{"formula": "8-formula-unit perovskite SrHfO3 cell containing 1 Hf in place of Sr and 1 vacant Sr site", "case": "lowest arrangement found, stress-free, space group Pmm2, pseudocubic axes a ≤ b ≤ c", "xc": "LDA", "remark": "not checked against measurements; includes local shifts around the defects", "polar displacement parallel to a averaged over hafnium sites [Å]": 0.000, "average b-axis polar displacement of hafnium atoms [Å]": 0.000, "mean Hf polar displacement ⟨uc⟩ [Å]": 0.093, "P_ion (formal charges) [μC/cm2]": 11.5}
{"formula": "perovskite SrHfO3 with 2 Al for Hf and 1 O vacancy in 8 formula units", "case": "lowest arrangement found, stress-free, space group Amm2, pseudocubic axes a ≤ b ≤ c", "xc": "GGA-PBEsol", "remark": "not checked against measurements; includes local shifts around the defects", "polar displacement parallel to a averaged over hafnium sites [Å]": 0.005, "average b-axis polar displacement of hafnium atoms [Å]": 0.005, "mean Hf polar displacement ⟨uc⟩ [Å]": 0.000, "P_ion (formal charges) [μC/cm2]": 0.6}
{"formula": "RP Ca3Hf2O7", "case": "(001) film at -2% biaxial strain, space group Cmc21, the ideal Ruddlesden-Popper cell's axes a ≤ b", "xc": "LDA", "remark": "not checked against measurements", "polar displacement parallel to a averaged over hafnium sites [Å]": 0.029, "average b-axis polar displacement of hafnium atoms [Å]": 0.029, "mean Hf polar displacement ⟨uc⟩ [Å]": 0.000, "P_ion (formal charges) [μC/cm2]": 12.1}
{"formula": "H-doped perovskite SrHfO3 (2 interstitial H, 1 Sr-site vacancy in 8 formula units)", "case": "lowest-energy ordering sampled, stress-free Pm structure, pseudocubic axes labeled so that a ≤ b ≤ c", "xc": "LDA", "remark": "not checked against measurements; includes local shifts around the defects", "polar displacement parallel to a averaged over hafnium sites [Å]": 0.050, "average b-axis polar displacement of hafnium atoms [Å]": 0.000, "mean Hf polar displacement ⟨uc⟩ [Å]": 0.013, "P_ion (formal charges) [μC/cm2]": 6.8}
{"formula": "perovskite SrHfO3 supercell of 8 formula units with 1 O replaced by N and another 1 by F", "case": "most favorable arrangement found, cell and ions relaxed, space group P1, referred to pseudo-cubic axes a ≤ b ≤ c", "xc": "LDA", "remark": "not checked against measurements; includes local shifts around the defects", "polar displacement parallel to a averaged over hafnium sites [Å]": 0.009, "average b-axis polar displacement of hafnium atoms [Å]": 0.008, "mean Hf polar displacement ⟨uc⟩ [Å]": 0.001, "P_ion (formal charges) [μC/cm2]": 1.6}
{"formula": "perovskite SrHfO3:La,N (1 La_Sr + 1 N_O per 8 f.u.)", "case": "lowest-energy ordering sampled, stress-free Pm structure, pseudocubic axes labeled so that a ≤ b ≤ c", "xc": "r²SCAN+rVV10", "remark": "not checked against measurements; includes local shifts around the defects", "polar displacement parallel to a averaged over hafnium sites [Å]": 0.001, "average b-axis polar displacement of hafnium atoms [Å]": 0.002, "mean Hf polar displacement ⟨uc⟩ [Å]": 0.000, "P_ion (formal charges) [μC/cm2]": 1.5}
{"formula": "perovskite SrHfO3:Sc,F (1 Sc_Hf + 1 F_O per 8 f.u.)", "case": "most favorable arrangement found, cell and ions relaxed, space group P1, referred to pseudo-cubic axes a ≤ b ≤ c", "xc": "LDA", "remark": "not checked against measurements; includes local shifts around the defects", "polar displacement parallel to a averaged over hafnium sites [Å]": 0.019, "average b-axis polar displacement of hafnium atoms [Å]": 0.001, "mean Hf polar displacement ⟨uc⟩ [Å]": 0.005, "P_ion (formal charges) [μC/cm2]": 1.6}
{"formula": "RP Sr3Hf2O7", "case": "cell and ions fully relaxed at 0 GPa, Cmc2₁, Ruddlesden-Popper prototype axes ordered a ≤ b", "xc": "r²SCAN+rVV10", "remark": "not checked against measurements", "polar displacement parallel to a averaged over hafnium sites [Å]": 0.010, "average b-axis polar displacement of hafnium atoms [Å]": 0.010, "mean Hf polar displacement ⟨uc⟩ [Å]": 0.000, "P_ion (formal charges) [μC/cm2]": 3.8}
{"formula": "8-formula-unit perovskite SrHfO3 cell containing 2 Y in place of Sr and 1 vacant Sr site", "case": "lowest-energy ordering sampled, stress-free Pm structure, pseudocubic axes labeled so that a ≤ b ≤ c", "xc": "r²SCAN+rVV10", "remark": "not checked against measurements; includes local shifts around the defects", "polar displacement parallel to a averaged over hafnium sites [Å]": 0.032, "average b-axis polar displacement of hafnium atoms [Å]": 0.000, "mean Hf polar displacement ⟨uc⟩ [Å]": 0.035, "P_ion (formal charges) [μC/cm2]": 11.9}
{"formula": "perovskite SrHfO3:Mg,La (1 Mg_Hf + 2 La_Sr per 8 f.u.)", "case": "most favorable arrangement found, cell and ions relaxed, space group P1, referred to pseudo-cubic axes a ≤ b ≤ c", "xc": "GGA-PBEsol", "remark": "not checked against measurements; includes local shifts around the defects", "polar displacement parallel to a averaged over hafnium sites [Å]": 0.002, "average b-axis polar displacement of hafnium atoms [Å]": 0.009, "mean Hf polar displacement ⟨uc⟩ [Å]": 0.010, "P_ion (formal charges) [μC/cm2]": 4.3}